DFT results

Formula; Space group; Case; Theory; Remark; Result
monoclinic La3YNi8; No. 8; neutral Ni-site vacancy (V_Ni) (site 1 of 4), 36-atom supercell; r2SCAN; -; "mean outward shift of the defect site's first shell of neighbours 0.081 Å; largest shift of a host atom 0.532 Å"
monoclinic Ca2Ir2RuAu; No. 12; -; r2SCAN; -; bulk modulus 151 GPa
tetragonal Hf2MoSi2; No. 127; -; optB88-vdW; doubtful: it includes the strain energy of another functional's geometry; formation energy -0.69 eV/atom
La2AlSi; Pmc21; Pb substituting for Si, 1 in 8; r2SCAN; -; density of states within about 0.4 eV of the Fermi level 0.832 states/eV per atom
In7Te; Fm-3m; neutral In interstitial, 32-atom cell, Te-rich; r²SCAN+SOC; doubtful: it includes the strain energy of another functional's geometry; formation energy 0.53 eV
monoclinic InGaAl4As6; No. 8; -; r²SCAN-L; -; hole mass (harmonic mean over directions) 0.221 m_e
(110) cubic Cs2CrF6 surface; No. 225; 12.6 Å thick film; r²SCAN+rVV10; -; electron affinity 6.08 eV
orthorhombic Sr2Ga3; No. 63; -; r²SCAN+SOC; -; density of states within about 0.4 eV of the Fermi level 0.520 states/eV per atom
vacancy-ordered double perovskite K2RuBr6; -; -; HSE06; -; largest spin moment on one atom 1.669 μB
(100) tetragonal CaMg2Cu4 surface; No. 139; 9.9 Å thick film; PBEsol; doubtful; density of states within about 0.2 eV of the Fermi level 0.448 states/eV per atom
(0001) trigonal Fe2Al surface; No. 164; 7.6 Å thick film; PBEsol; -; net magnetic moment 1.42 μB/atom
(010) monoclinic InGa4AlSb6 surface; No. 8; 13.1 Å thick film; PET-MAD-S 1.6 (machine-learned potential); -; surface energy 0.48 J/m2
orthorhombic CaAuBi; No. 36; Au-site Pb (Pb_Au), substitution level 1/8; r2SCAN; -; substitution energy 2.02 eV
monoclinic Na2CaZn2O4; No. 12; -; HISS; -; "computed widest gap near the Fermi level 4.221 eV; computed gap between filled and empty levels 4.221 eV"
monoclinic Sc4SbTe4; No. 12; neutral Te-site vacancy (V_Te) (5-fold site), 27-atom supercell; MVS; -; density of states within about 0.4 eV of the Fermi level 0.449 states/eV per atom
tetragonal In4SbSe3; No. 139; -; PBEsol; -; formation energy -0.36 eV/atom
(001) monoclinic lead sesquioxide surface; No. 14; 10.8 Å thick film; r2SCAN; -; computed band gap 1.26 eV
(100) tetragonal potassium manganese chloride surface; No. 127; 10.3 Å thick film; r2SCAN; not the ground state; computed band gap 2.34 eV
monoclinic Mo5Al; No. 12; -; r2SCAN; -; volume 15.5 Å³/atom
orthorhombic TaNbCoSi2; No. 44; -; r2SCAN; -; "density 9.280 g/cm³; mean distance to the nearest neighbour 2.399 Å; mean distance from Nb to its 15 nearest neighbours 2.901 Å; mean distance from Ta to its 15 nearest neighbours 2.901 Å"
CsMgBi; P4/nmm; (100) surface, 5.0 Å film; PBEsol; -; electron affinity 1.73 eV
hexagonal W2Ru3Ir3; No. 187; W-site Hf (Hf_W) (site 1 of 2), substitution level 1/6; r2SCAN; doubtful; substitution energy -0.78 eV
monoclinic FrAg2CuSe2; No. 12; neutral Ag on the Cu site (Ag_Cu), supercell size: 24 atoms, reference: pure elements; PBEsol; -; formation energy 0.03 eV
monoclinic Mn2FePtNiPd7; No. 8; -; HSE12s; -; net magnetic moment 1.33 μB/atom